Relaxed structures from a DFT study of the etch step (*Si)3CH + F(g) → (*Si)3C• + HF(g) (F• taking H) on 4H-SiC(000-1), with one H on each top C atom

They can include metastable forms and reference structures, such as a clean host or a free molecule. Learned potentials proposed many of the starting structures, and made any amorphous part.

A slab (C48FH24Si48, net moment 1 μB), relaxed in r2SCAN+rVV10 with the first 36 atoms held:
121
Lattice="10.6518 0 0 -5.3259 9.2248 0 0 0 25" pbc="T T F"
H 0 0 6
H 5.326 0 6
H 2.663 1.537 6
H 7.989 1.537 6
H 0 3.075 6
H 5.326 3.075 6
H -2.663 4.612 6
H 2.663 4.612 6
H 0 6.15 6
H 5.326 6.15 6
H -2.663 7.687 6
H 2.663 7.687 6
Si 0 0 7.491
Si 5.326 0 7.491
Si 2.663 1.537 7.491
Si 7.989 1.537 7.491
Si 0 3.075 7.491
Si 5.326 3.075 7.491
Si -2.663 4.612 7.491
Si 2.663 4.612 7.491
Si 0 6.15 7.491
Si 5.326 6.15 7.491
Si -2.663 7.687 7.491
Si 2.663 7.687 7.491
C 3.551 0 8.114
C 8.877 0 8.114
C 0.888 1.537 8.114
C 6.214 1.537 8.114
C -1.775 3.075 8.114
C 3.551 3.075 8.114
C 0.888 4.612 8.114
C 6.213 4.612 8.114
C -1.775 6.15 8.114
C 3.551 6.15 8.114
C -4.438 7.687 8.114
C 0.888 7.687 8.114
Si 3.55 0 10.006
Si 8.875 0 10.005
Si 0.887 1.538 10.005
Si 6.214 1.539 10.005
Si -1.775 3.074 10.005
Si 3.551 3.076 10.005
Si 0.888 4.611 10.005
Si 6.213 4.612 10.005
Si 3.549 6.15 10.005
Si -1.775 6.15 10.005
Si -4.438 7.687 10.006
Si 0.888 7.687 10.005
C -0.001 0 10.638
C 5.326 0 10.638
C 2.663 1.538 10.638
C 7.989 1.537 10.64
C 0 3.075 10.64
C 5.326 3.075 10.64
C -2.663 4.612 10.638
C 2.663 4.612 10.64
C 0.001 6.149 10.638
C 5.325 6.15 10.638
C -2.663 7.687 10.641
C 2.663 7.687 10.64
Si 5.33 0.005 12.522
Si 10.645 0.001 12.522
Si 2.665 1.543 12.522
Si 7.989 1.538 12.525
Si 0 3.074 12.525
Si 5.326 3.076 12.524
Si 2.663 4.613 12.525
Si 7.991 4.607 12.521
Si 0.004 6.146 12.521
Si 5.32 6.149 12.522
Si -2.662 7.687 12.527
Si 2.662 7.688 12.525
C 1.772 0.005 13.14
C 7.098 6.144 13.14
C -0.88 7.687 13.14
C 7.102 0.001 13.154
C -0.889 1.538 13.155
C 4.438 1.538 13.154
C 1.775 3.076 13.154
C 7.101 3.074 13.154
C -0.888 4.612 13.154
C 4.437 4.612 13.155
C 1.776 6.149 13.154
C 4.438 7.687 13.154
Si 1.762 0.023 15.043
Si 7.103 0.001 15.047
Si -0.89 1.539 15.048
Si 4.437 1.537 15.047
Si 1.774 3.078 15.048
Si 7.1 3.073 15.047
Si -0.888 4.613 15.047
Si 4.437 4.612 15.048
Si 7.09 6.132 15.043
Si 1.778 6.15 15.047
Si -0.868 7.688 15.044
Si 4.439 7.688 15.047
C -2.664 7.688 15.475
C 5.327 0.002 15.644
C 10.648 0.002 15.644
C 2.663 1.542 15.644
C 7.988 1.538 15.642
C -0.001 3.076 15.641
C 5.325 3.075 15.641
C 2.663 4.613 15.642
C 7.989 4.61 15.644
C 0.002 6.149 15.644
C 5.323 6.15 15.644
C 2.664 7.688 15.641
H 0.008 0 16.744
H 5.324 -0.001 16.745
H 2.658 1.532 16.744
H 7.988 1.538 16.743
H 0 3.075 16.742
H 5.325 3.074 16.742
H 2.663 4.613 16.743
H 7.986 4.613 16.744
H 0.001 6.152 16.744
H 5.329 6.152 16.745
H 2.664 7.688 16.742
H -2.853 7.904 17.264
F -2.992 8.058 18.195
